First-principles data

We ran PBEsol+DMFT on L12 Ni3Pd and found that its largest persistent d-electron local moment in the paramagnet is 0.461 μ_B, its largest instantaneous d-electron local moment is 1.046 μ_B and its mass enhancement m*/m is 2.764.